{"compound": "O interstitial solute at the 86° (8 -9 1 5)/(4 -3 -1 -15) asymmetric GB in hcp-Ru", "system": "site 58 of 143, sorted from most to least stable with an ML potential, 0.97 solute atoms nm⁻²", "method": "RPBE", "remark": "not checked against measurements", "segregation energy from its most stable site in bulk Ru (negative if bound) [eV]": -1.23}